{"formula": "monoclinic C₁₈H₁₀S₂", "sg": "P2₁/c", "xc": "r2SCAN+rVV10", "splitting of the top two valence bands [eV]": 0.00}
{"formula": "tetragonal ScMnCoGe₂", "sg": "I-4m2", "xc": "r2SCAN", "Fermi-level DOS projected onto Sc 3d orbitals (per eV per Sc atom)": 0.61, "Fermi-level DOS projected onto Mn 3d orbitals (per eV per Mn atom)": 0.57, "Fermi-level DOS projected onto Co 3d orbitals (per eV per Co atom)": 1.02, "Fermi-level DOS projected onto Ge 4s orbitals (per eV per Ge atom)": 0.020, "Fermi-level DOS projected onto Ge 4p orbitals (per eV per Ge atom)": 0.23}
{"formula": "trigonal Ca₂Ga₂Se₂S₃", "sg": "P-3m1", "xc": "r2SCAN+rVV10", "nearest-neighbour Ga–S distance [Å]": 2.18, "nearest-neighbour Ga–Se distance [Å]": 2.50, "nearest-neighbour Ca–S distance [Å]": 2.74}
{"formula": "monoclinic SrAu₆Ge₂", "sg": "C2/m", "xc": "r2SCAN", "density of states at the Fermi level with spin-orbit coupling [per eV per atom]": 0.31}
{"formula": "tetragonal Zr₃Rh₂Au", "sg": "P4/mmm", "xc": "r2SCAN", "ρ_calc [g/cm^3]": 10.2}
{"formula": "orthorhombic TaPdPt", "sg": "Ama2", "xc": "r2SCAN", "density of states at the Fermi energy [per eV per atom]": 0.38}
{"formula": "monoclinic Ca₈InGa₂", "sg": "C2/m", "xc": "r2SCAN", "magnetic moment per atom [μ_B/atom]": 0.1}
{"formula": "Ba4CaTa3O12", "sg": "Im-3m", "xc": "r2SCAN", "density of states at the Fermi level with spin-orbit coupling [per eV per atom]": 0.24}
{"formula": "monoclinic Na₂IrH₂F₈", "sg": "C2/m", "xc": "HSE06", "calculated band gap Eg [eV]": 2.4}
{"formula": "tetragonal FeNi₄Pt₄", "sg": "I4/mmm", "xc": "r2SCAN", "K0 [GPa]": 229}
{"formula": "tetragonal Hf₃Ni₂Zn", "sg": "P4/mmm", "xc": "r2SCAN", "worst-axis resistivity scaling figure of merit ρ0 × λ [×10⁻¹⁶ Ω m²]": 11.1}
{"formula": "orthorhombic NbV₂Mo", "sg": "Pmma", "xc": "r2SCAN", "lightness in the CIE L*a*b* color space": 82, "color coordinate a*": 1, "colour coordinate b*": 3, "metric chroma C*ab": 3}
{"formula": "orthorhombic Sr₃Pt₂Si₂", "sg": "Immm", "xc": "r2SCAN", "mean Bader atomic volume of strontium [Å3]": 20.6, "mean Bader atomic volume of platinum [Å3]": 38.5, "mean Bader atomic volume of silicon [Å3]": 20.9}
{"formula": "cubic Sc₂RuRh", "sg": "Fm-3m", "xc": "r2SCAN", "imaginary part of the interband dielectric function at 3 eV": 9.6, "imaginary part of the interband dielectric function at 5 eV": 14}
{"formula": "tetragonal HfTiAuIn", "sg": "P4mm", "xc": "r2SCAN", "Hf 5d electron count per atom (filled states)": 3.2, "occupied Hf 5d band centre relative to EF [eV]": -2.04, "Ti 3d electron count per atom (filled states)": 2.9, "occupied Ti 3d band centre relative to EF [eV]": -1.57, "Au 5d electron count per atom (filled states)": 9.5, "occupied Au 5d band centre relative to EF [eV]": -5.26}
{"formula": "cubic ZrNiRuAl", "sg": "F-43m", "case": "99Ru Mössbauer spectrum", "xc": "r2SCAN", "isomer shift at Ru nuclei with respect to a metallic Ru absorber [mm/s]": -0.14, "ruthenium nuclear quadrupole coupling e²Qq [mm/s]": 0.00}